Computed values

* α-cristobalite SiO2(101) with 4.9 Si-H per nm², MoCl5 adsorbed, 1.63 nm² cell, gas at 10 Pa: transition-state theory on r2SCAN+rVV10 (remark: not checked against measurements) log10(θ) at adsorption-desorption equilibrium for the intact molecule, 250 °C, reactions ignored -9.3
* amorphous InGaZnO4, O atom (bonded to 1 In and 2 Ga; 2.94 Å from the defect) at an O vacancy holding two H (charge 0; as two H on metals; the missing O was bonded to 1 In and 2 Ga; nearest metals Ga at 2.0 Å, Ga at 2.0 Å, In at 2.4 Å, Zn at 2.9 Å and Zn at 3.0 Å): r²SCAN (remark: not checked against measurements; a learned potential made the glass; with the core hole its sign may differ) initial-state O 1s core-level binding energy shift relative to the O average in the defect-free film 0.30 eV, initial-state contribution to the O 1s binding energy shift, referenced to the same atom with no defect present -0.13 eV